MACE-MPA-0 (machine-learned potential) predicts that In2YAlN4 [I-4] has a compression modulus of 125 GPa.